MnFe5Ge3 in P-31m | PBEsol+DMFT | long-time d-shell moment in the paramagnet (maximum over sites): 2.800 μB | maximum equal-time d-shell moment: 3.118 μB
PdSi3P4 in I-42m, neutral P vacancy, 32-atom cell, from the pure elements | rSCAN (remark: doubtful: it includes the strain energy of another functional's geometry) | energy of formation: 1.36 eV